Simulation summary

Si, Ge interstitial, charge +1, spin 1/2, about C3v symmetry, nucleus: Si with 4 Si at 2.35 to 2.36 Å, 4.51 Å from the atom with the most spin, mean of 3 alike by HSE06 (remark: this charge is never the stable one; probably depends on the cell's size; the isotropic part lacks core polarization) -> isotropic ²⁹Si hyperfine coupling a -60.5 MHz, axial ²⁹Si hyperfine coupling b (A∥ = a + 2b) -1.47 MHz
3C-SiC (#216), C vacancy next to the H interstitial, 3C polytype, charge 0, spin 1/2, about C2v symmetry, nucleus: Si with 3 C at 1.88 to 1.97 Å, 3.18 Å from the atom with the most spin, mean of 2 alike by HSE06 (remark: the isotropic part lacks core polarization) -> isotropic ²⁹Si hyperfine coupling a 8.89 MHz, axial ²⁹Si hyperfine coupling b (A∥ = a + 2b) 1.15 MHz